Computed values

Calculations on Ba₂MnF₆ (space group P3̄m1, trigonal) with r2SCAN+U yield a nearest neighbours (Mn–F) of 2.10 Å and a nearest neighbours (Ba–F) of 2.72 Å.
With r2SCAN+rVV10, we obtain for NaSrP (space group P6̄2m, hexagonal) a mean Bader basin volume (Na) of 9.7 Å³, a mean Bader basin volume (Sr) of 21.4 Å³ and a mean Bader basin volume (P) of 44.0 Å³.
Calculations on Ca₃Pd₄Zn₂ (space group C2/m, monoclinic) with r2SCAN yield a nearest neighbours (Pd–Zn) of 2.54 Å and a nearest neighbours (Ca–Pd) of 2.90 Å.
Calculations on Rb5KH6 (space group C2/m) with r2SCAN+rVV10 yield a mean electron effective mass of 0.50 electron masses.
Calculations on YZnInSe₃ (space group Pnma, orthorhombic) with r2SCAN+rVV10 yield a mean Bader basin volume (Y) of 14.9 Å³, a mean Bader basin volume (Zn) of 13.8 Å³, a mean Bader basin volume (In) of 28.3 Å³ and a mean Bader basin volume (Se) of 33.3 Å³.
Calculations on Na₆CdF₈ (space group Fm3̄m, cubic) with r2SCAN + spin-orbit coupling yield a valence spin splitting of 0.00 meV, a valence spin splitting coefficient α of 0.00 eV Å, a conduction spin splitting of 0.00 meV and a conduction spin splitting coefficient α of 0.00 eV Å.
With r2SCAN+rVV10, we obtain for Tl3Ce2PuS6 (space group C2/m) a distance to the next valence band of its spin of 0.01 eV and a distance to the valence top of the other spin of 1.17 eV.
With r2SCAN+rVV10, we obtain for C₆H₆F₄N₄O₈ (space group P2₁/c, monoclinic) a hole mass (along a) of 7.6 m_e.
With r2SCAN, we obtain for Nb₃Au₂ (space group I4/mmm, tetragonal) an electrons per atom (filled shells, Nb 4d) of 4.3, a band centre from the Fermi level (filled shells, Nb 4d) of -1.99 eV, an electrons per atom (filled shells, Au 5d) of 9.6 and a band centre from the Fermi level (filled shells, Au 5d) of -5.14 eV.
With r2SCAN, we obtain for SrIn4Ga2 (space group Cmmm) a reflectance (450 nm) of 72 %, a reflectance (550 nm) of 74 %, a reflectance (633 nm) of 74 % and a reflectance (650 nm) of 75 %.
With r2SCAN, we obtain for Mg2Co2Ga (space group P4/mbm) a field gradient Vzz (Mg) of 1.72 ×10²¹ V/m², a field gradient's asymmetry (Mg) of 0.57, a quadrupole coupling size (Mg) of 8.27 MHz, a highest NQR line (Mg) of 2.35 MHz, a field gradient Vzz (Co) of 5.41 ×10²¹ V/m² and a field gradient's asymmetry (Co) of 0.31.
Calculations on Ba5Ga5Ge (space group P-6m2) with r2SCAN yield an interband ε2 (0.5 eV) of 7.9, an interband ε2 (0.75 eV) of 16, an interband ε2 (1 eV) of 20, an interband ε2 (1.25 eV) of 28, an interband ε2 (1.5 eV) of 20 and an interband ε2 (2 eV) of 20.